Calculated properties

Hg4SSe3 [Pmn21], As substituting for Se (site 1 of 2), 1 in 12
functional: HSE06
remark: doubtful: it includes the strain energy of another functional's geometry
substitutional energy: 1.6 eV

Ba3Ti2PbO9 [P-3m1], neutral Pb interstitial, 30-atom cell, from the pure elements
functional: HSE06
remark: doubtful: it includes the strain energy of another functional's geometry
ΔE_f: 6.2 eV

(10-10) trigonal Ni2CuIn2 surface [#164], slab thickness = 7.1 Å
functional: HSE06
computed E_gap: 0.0 eV

tetragonal TaNi6Ga [#123], substitutional tungsten impurity at the tantalum site, 1 out of 4
functional: r2SCAN
a: 3.591 Å
unit-cell edge length c: 7.113 Å
average bond length at the dopant site (12 nearest neighbors): 2.516 Å
atomic volume change ΔΩ/Ω_0: -0.385 %

trigonal NbMo2CrN4 [#156]
functional: LDA
mean density of states in a window of roughly ±0.4 eV centred on E_F: 0.522 states/eV per atom

(110) tetragonal Sc2ZrZn surface [#123], slab thickness = 6.8 Å
functional: HSE06
remark: doubtful: it includes the strain energy of another functional's geometry
surface energy σ: 1.4 J m⁻²

hexagonal Ni6CuGe [#187], neutral helium interstitial defect, relative to the pure elements, supercell of 24 atoms
functional: r2SCAN
remark: doubtful: it includes the strain energy of another functional's geometry
ΔE_f: 4.6 eV

cubic Nb3Al2C [#213]
functional: MACE-MPA-0 (machine-learned potential)
V/N: 15 Å³/atom

tetragonal W3Mo [#139], neutral molybdenum vacancy, periodic cell with 32 atoms
functional: r2SCAN+SOC
mean density of states in a window of roughly ±0.4 eV centred on E_F: 0.467 states/eV per atom

rhombohedral strontium dithionate [#146], 2D sheet, number of layers: 1
functional: r2SCAN+D3(BJ)
cleavage energy: 0.1 J m⁻²

(110) tetragonal La2AsSe surface [#123], slab thickness = 15.2 Å
functional: HISS
remark: doubtful: it includes the strain energy of another functional's geometry
surface energy σ: 0.6 J m⁻²

chalcopyrite magnesium silicon arsenide, substitutional antimony impurity at the silicon site, 1 out of 16
functional: rMS-RPBEl
remark: doubtful: it includes the strain energy of another functional's geometry
substitutional energy: 1.5 eV

monoclinic In3Au4Sb3Bi2 [#8], neutral gold vacancy (next to 3 Bi and 5 Sb), relative to the pure elements, supercell of 36 atoms
functional: PBEsol
ΔE_f: 0.6 eV

monoclinic Na3Mn2SbO6 [#12]
functional: LDA
largest single-site spin moment (m_max): 4.715 Bohr magnetons

(11-20) rhombohedral CdZn2S3 surface [#160], slab thickness = 3.9 Å
functional: HISS
computed E_gap: 4.2 eV

(10-11) trigonal Sc2Hf3N4 surface [#164], slab thickness = 10.8 Å
functional: PBEsol
mean density of states in a window of roughly ±0.2 eV centred on E_F: 0.372 states/eV per atom

orthorhombic Ta2W6NbMo [#38]
functional: PBEsol
bulk modulus: 281 GPa

Ta5W3 [P4/mmm], Pb substituting for Ta (site 3 of 3), 1 in 20
functional: r2SCAN+SOC
mean density of states in a window of roughly ±0.4 eV centred on E_F: 0.832 states/eV per atom

monoclinic Zr5NbC5 [#12], substitutional hafnium impurity at the zirconium site (site 1 of 3), 1 out of 15
functional: r2SCAN+D3(BJ)-ATM
mean density of states in a window of roughly ±0.4 eV centred on E_F: 0.312 states/eV per atom

tetragonal ZrTi3Mn2 [#123], substitutional iron impurity at the manganese site, 1 out of 8
functional: r2SCAN
substitutional energy: -0.3 eV

rhombohedral YInSe2 [#160], neutral indium-on-selenium antisite defect (3-fold site), periodic cell with 28 atoms
functional: r2SCAN
average displacement of first-nearest-neighbor atoms away from the defect site: 0.199 Å
maximum change in position of a host atom: 0.718 Å

(110) tetragonal MgSc5Ir4 surface [#123], slab thickness = 8.9 Å
functional: r2SCAN+SOC
computed E_gap: 0.0 eV

(11-20) hexagonal HfTaB4 surface [#191], slab thickness = 4.7 Å
functional: r2SCAN+SOC
mean density of states in a window of roughly ±0.2 eV centred on E_F: 0.395 states/eV per atom

(10-10) trigonal Ta5Mo surface [#164], slab thickness = 15.9 Å
functional: r2SCAN
surface energy σ: 3.1 J m⁻²

monoclinic Mo4S2Se5Te [#6], substitutional niobium impurity at the molybdenum site (next to 2 S, 3 Se and 1 Te), 1 out of 16
functional: r2SCAN+D3(BJ)
computed widest band gap in the vicinity of the Fermi level: 0.500 eV
computed E_LUMO − E_HOMO: 0.000 eV

(11-20) hexagonal CaLaPd4Ge2 surface [#187], slab thickness = 6.5 Å
functional: HSE06
remark: doubtful: it includes the strain energy of another functional's geometry
surface energy σ: 1.0 J m⁻²

Pb4CdS3Se2 [I4mm], (100) surface, 4.2 Å film
functional: WC
ionization potential: 5.0 eV

tetragonal InGa2AlP4 [#82], substitutional zinc impurity at the aluminum site, 1 out of 5
functional: r2SCAN
computed widest band gap in the vicinity of the Fermi level: 1.921 eV
computed E_LUMO − E_HOMO: 0.000 eV

Ti3VAl2N2 [P3m1], (11-20) surface, 7.3 Å film
functional: r2SCAN+D3(BJ)
surface energy σ: 2.8 J m⁻²

K2NiF4-type Ca2SiO4 [I4/mmm], Ag substituting for Ca, 1 in 10
functional: r2SCAN
a: 3.561 Å
unit-cell edge length c: 11.69 Å
average bond length at the dopant site (9 nearest neighbors): 2.545 Å
atomic volume change ΔΩ/Ω_0: 0.125 %

orthorhombic hafnium(IV) selenide [#29]
functional: r2SCAN
computed E_gap: 1.1 eV
experiment: HfSe2 (P-3m1): band gap = 1.13 eV (n-type)

BaCa2MgSn2O8 [P-3]
functional: MACE-MPA-0 (machine-learned potential)
highest Gamma-point phonon wavenumber of the calculated cell: 714.9 1/cm